When gaseous NbCl5(C2H4)⁺ (doublet, rearranged, cation of: pentachloro(ethylene)niobium) is calculated with ωB97X-D3(BJ), the shortest Nb-Cl distance is 2.209 Å and the shortest Nb-C distance is 3.831 Å.